Computed values

HAsO2 (metaarsenous acid) in Pc, monoclinic
functional: r²SCAN+D4
volume: 12.9 Å³/atom

ScNiAsH in P-6m2, hexagonal
functional: DFT-r2SCAN
energy above competing phases: -23 meV/atom
states at Fermi level: 0.23 per eV per atom